Within harmonic transition-state theory on r2SCAN+rVV10//rev-vdW-DF2, cleavage of Zr(C$_{2}$H$_{5}$)Cl$_{3}$* into Zr(C$_{2}$H$_{4}$)Cl$_{3}$* + H* on a D0₂₃ ZrAl$_{3}$(110) slab terminated by Al (remark: the same calculation in rev-vdW-DF2 missed its lab check on barriers; the barrier may be too low, as DFT didn't follow the whole path) is found to have a log10 of the forward rate constant in s⁻¹ (200 °C) of 6.9, a log10 of the forward rate constant in s⁻¹ (300 °C) of 8.0, a log10 of the forward rate constant in s⁻¹ (400 °C) of 8.7 and a log10 of the backward rate constant in s⁻¹ (300 °C, per site at unit coverages) of 6.9.

One Cl2 molecule in amorphous GeS2 (at one cell's bottleneck, centred 1.91 Å from the nearest atom of the undisturbed glass, closest contact Cl to S 3.06 Å) was studied in transition-state theory on r2SCAN+rVV10 (remark: not checked against measurements; a learned potential made the glass; for the intact gas, which may also react with the glass; uncertain by an order of magnitude or more; a real film may be far more permeable), where its log10 of the permeability in mol/(m s Pa) (that cell's, dilute gas, 200 °C) equals -24.8 and its log10 of the permeability in mol/(m s Pa) (that cell's, dilute gas, 400 °C) equals -22.0.

Within PBEsol ΔSCF on r2SCAN+rVV10 geometries, a C atom (bonded to H and 3 C; one of 3 alike) of intact adsorbed La(iPrCp)3 on low-cristobalite SiO$_{2}$ (101) facet terminated by single silanols at 4.9/nm² (coverage 0.61 per nm²) (remark: not checked against measurements) is found to have a core-level C 1s binding-energy shift (relative to C bonded to H and 3 C in gaseous La(iPrCp)3, a mean over 3 such atoms) of -0.47 eV.

Within ωB97M-V/SMD//B3LYP-D4, the second intermediate in the aqueous cleavage of the Si-N bond of Si(NHSiH3)F2-NHSiH3 (a cluster model of silicon nitride) by HF with HCl (3 further explicit waters, etchant at 1 mol/L, its parts already together, associative path; at this point: adduct) is found to have a Si-N Wiberg bond order (bond to the leaving group) of 0.83, an intrinsic atomic orbital charge on the central Si of 1.94 e and an intrinsic atomic orbital charge on the leaving N of -1.18 e.